Calculated properties

At the r2SCAN+U shifted to the HSE06 gap level, Fr2RbCrF6 (Fm-3m, No. 225) shows a refractive index at long wavelengths of 1.55, an electronic permittivity of 2.39, a refractive index at 589 nm of 1.56, a Abbe number of 82, an onset of direct absorption at 1 per μm of 8.35 eV and a theoretical onset above band gap of 2.42 eV.